First-principles data

When the etch step (*O)Si(OH)3 + H2O(g) + H2O(g) → *OH + H2O(g) + Si(OH)4(g) (H2O breaking the last Si-O back bond, with a second H2O as the proton's relay; once the site has reacted with 2 H2O) on amorphous SiO<sub>2</sub> with a surface OH density of 4.1 nm⁻² (at the Si atom initially coordinated to four O atoms at 1.61, 1.61, 1.63 and 1.65 Å, breaking the 1.63 Å bond, 1.45 nm² supercell) is calculated with r2SCAN+rVV10 (remark: this method missed its lab check on barriers; a higher saddle may lie on the way; one patch of a glass that a learned potential made; one site of one small amorphous model; the surface is metastable, as it has a lower form), the E(TS) − E(adsorbed reactants) is 1.55 eV, the transition-state energy relative to the separated reactants is 0.07 eV, the transition-state energy relative to the adsorbed products is 1.02 eV and the max(E<sub>later</sub> − E<sub>earlier</sub>) over all pairs of states on the reaction pathway, desorption included is 2.16 eV. We ran r2SCAN+rVV10 on the reaction F* + RuO4 → RuO4F* (bound by one of its O in the place of that F) on amorphous HfO<sub>2</sub> bearing 6.7 fluorine atoms per square nanometer (surface cell area 1.19 nm²) (remark: this method missed its lab check on barriers; one patch of a glass that a learned potential made; the slab has a lower form) and found that its E<sub>TS</sub> − E<sub>IS</sub>, with the adsorbed state as initial state (IS) is 1.64 eV and its transition-state energy relative to the separated reactants is 0.59 eV. We ran optB88-vdW//r2SCAN+rVV10 on the reaction pyridine → C5H4N* + H* (by C-H scission) on clean (111) surface of copper (surface cell area 0.88 nm²) (remark: r2SCAN+rVV10 missed its lab check on barriers) and found that its E<sub>TS</sub> − E<sub>IS</sub>, with the adsorbed state as initial state (IS) is 1.27 eV and its transition-state energy relative to the separated reactants is 0.43 eV. We ran ωB97M-V//r2SCAN+rVV10 with a CCSD(T) cluster correction on the reaction Si2H6(g) + H* → SiH3* + SiH4(g) (exchange with a surface group; the two bonds swap partners) at a surface Ge atom next to Ge on H-covered Si(001)-2×1 (2.36 nm² cell) (remark: not checked against measurements) and found that its surface reaction barrier from the adsorbed reactant, E<sub>act</sub> is 2.55 eV, its transition-state energy relative to the separated reactants is 2.08 eV, its barrier for the back reaction of the adsorbed products is 2.85 eV and its max(E<sub>j</sub> − E<sub>i</sub>) over all states i and later states j of the reaction path, including the desorbed state is 2.55 eV. We ran r2SCAN+rVV10 on the reaction AsH3(g) → AsH2* + H* (dissociative adsorption) at two neighbouring rebonded atoms at a step's foot (bare Si and bare Si) on otherwise H-covered Si(001)-2×1 with rebonded SB steps (4.73 nm² cell) (remark: this method missed its lab check on barriers; no saddle was found; the barrier from the intact adsorbed state is unknown) and found that its reaction barrier referenced to the starting point of the path is 0.00 eV. We ran ωB97M-V//r2SCAN+rVV10 with a CCSD(T) cluster correction on the reaction N-H* + SiMe3Cl → N-SiMe2Cl* + CH4 (first ligand exchange) on β-phase Si<sub>3</sub>N<sub>4</sub>(0001) with surface group densities of 6.0 nm⁻² (NH<sub>2</sub>) and 6.0 nm⁻² (NH) (1.50 nm² supercell) (remark: r2SCAN+rVV10 missed its lab check on barriers; a higher saddle may lie on the way) and found that its surface reaction barrier from the adsorbed reactant, E<sub>act</sub> is 2.39 eV, its transition-state energy relative to the separated reactants is 1.92 eV, its barrier for the back reaction of the adsorbed products is 3.21 eV and its max(E<sub>j</sub> − E<sub>i</sub>) over all states i and later states j of the reaction path, including the desorbed state is 2.39 eV. We ran rev-vdW-DF2//r2SCAN+rVV10 on the reaction C2H5* → H* + C2H4(g) (β-hydride elimination; the group's β H atom goes to a surface Ga atom that is two bonds from its site) at two neighbouring top atoms (Ga-C2H5 and Ga-H) on H-passivated GaN(0001), except at the reaction site (75% H coverage of the top-layer atoms, lateral cell area 1.05 nm²) (remark: not checked against measurements) and found that its activation energy barrier (E<sub>a</sub>) is 0.98 eV, its barrier for the back reaction of the adsorbed products is 0.10 eV and its max(E<sub>j</sub> − E<sub>i</sub>) over all states i and later states j of the reaction path, including the desorbed state is 1.55 eV. We ran ωB97M-V//r2SCAN+rVV10 on the ligand transfer O* + Hhfac → O-H* + hfac*, which hands hfac to a top Ti atom (originally bonded to 5 O) on unmodified anatase TiO<sub>2</sub>(101) (1.55 nm² supercell) (remark: not checked against measurements) and found that its forward activation barrier starting from the adsorbed reactant is 0.15 eV, its transition-state energy relative to the separated reactants is -0.97 eV, its reverse activation barrier, E<sub>a</sub>,rev is 0.24 eV and its effective barrier, defined as the largest rise from any state to a later state is 0.15 eV. When the reaction MoOCl3* + H2 → MoHOCl2* + HCl on AlN(0001) with 0.75 ML NH<sub>2</sub> and 0.25 ML NH<sub>3</sub> on the surface Al atoms, after the reaction N-H* + MoOCl<sub>4</sub> → N-MoOCl<sub>3</sub>* + HCl (surface cell area 1.00 nm²) is calculated with optB88-vdW//r2SCAN+rVV10 (remark: not checked against measurements; the polar slab has an unscreened field; the precursor's own reaction is doubtful; the reference surface relaxed to a lower form), the E<sub>TS</sub> − E<sub>IS</sub>, with the adsorbed state as initial state (IS) is 0.93 eV, the transition-state energy relative to the separated reactants is 0.83 eV, the ΔE<sub>rxn</sub> (separated reactants → adsorbed products) is 0.84 eV, the ΔE<sub>rxn</sub> (separated reactants → separated products) is 1.43 eV and the desorption energy of the gaseous by-product is 0.58 eV. When the reaction ZnEt* → Zn* + Et* (further dissociation; following ZnEt2 → ZnEt* + Et*; the grafted Zn is bonded to three Mo of the surface) on uncovered Mo(110) surface (1.12 nm² supercell) is calculated with rev-vdW-DF2//r2SCAN+rVV10 (remark: not checked against measurements), the activation energy barrier (E<sub>a</sub>) is 0.29 eV and the barrier for the reverse reaction is 0.77 eV. When the etch step *WO2 + *Cl → WO2Cl(g) (the W is an adatom, and takes Cl from the terrace) on W(110) with a terrace Cl coverage of 5.3 nm⁻² (1.13 nm² supercell) is calculated with RPBE//r2SCAN+rVV10 (remark: not checked against measurements), the forward activation energy is 0.83 eV and the E<sub>TS</sub> − E<sub>products</sub>(ads) is 0.84 eV. We ran r2SCAN+rVV10 on the reaction hexyne → C6H9* + H* (by C-H scission; hexyne = 3-hexyne) on clean (0001) surface of ruthenium (surface cell area 1.01 nm²) (remark: this method missed its lab check on barriers) and found that its E<sub>TS</sub> − E<sub>IS</sub>, with the adsorbed state as initial state (IS) is 0.36 eV and its transition-state energy relative to the separated reactants is -3.21 eV. We ran HSE06-D3(BJ)//r2SCAN+rVV10 on the reaction O-Zr(NMe2)3* + H2O → O-Zr(NMe2)2(OH)* + HNMe2 (co-reactant's ligand exchange; following O-H* + Zr(NMe2)4 → O-Zr(NMe2)3* + HNMe2; the grafted Zr is bonded to two O of the surface) on monoclinic ZrO<sub>2</sub>(-111) with a bridging hydroxyl coverage of 4.5 OH/nm² (1.33 nm² supercell) (remark: r2SCAN+rVV10 missed its lab check on barriers; a higher saddle may lie on the way; the barrier may be largely the molecule's release from another site) and found that its surface reaction barrier from the adsorbed reactant, E<sub>act</sub> is 1.28 eV, its transition-state energy relative to the separated reactants is 0.10 eV and its barrier for the back reaction of the adsorbed products is 0.91 eV. When the reaction Sb (second layer) + Si (top layer) → Sb (top layer) + Si (second layer) (direct exchange between the top two layers; the two bonded atoms swap places directly, with no adatom or vacancy to help) on 2×1-reconstructed clean Si(001) surface at +1.5% biaxial in-plane strain (2.44 nm² supercell) is calculated with RPBE//r2SCAN+rVV10 (remark: not checked against measurements; a bare dimer is flat rather than buckled in some state; its electronic state is in doubt; on this stretched face a flat dimer may be lower), the activation energy barrier (E<sub>a</sub>) is 0.89 eV. We ran optB88-vdW//r2SCAN+rVV10 on the reaction RuCp2 → C10H9Ru* + H* (by C-H scission, on the surface's metal atoms; RuCp2 = bis(cyclopentadienyl)ruthenium) on pristine TiN(100) (surface cell area 1.16 nm²) (remark: r2SCAN+rVV10 missed its lab check on barriers) and found that its E<sub>TS</sub> − E<sub>IS</sub>, with the adsorbed state as initial state (IS) is 1.43 eV and its transition-state energy relative to the separated reactants is 0.68 eV. We ran RPBE//r2SCAN+rVV10 on the reaction SiH2CH3* → SiH* + CH4(g) (elimination from an adsorbed fragment; the group's CH3 leaves with one of its own H atoms) at two bonded surface atoms (Ge-SiH2CH3 and Ge-H) on H-covered Ge(110) surface, apart from the reacting sites (1.36 nm² supercell) (remark: not checked against measurements) and found that its reaction barrier referenced to the starting point of the path is 2.61 eV and its barrier for the back reaction of the adsorbed products is 1.29 eV.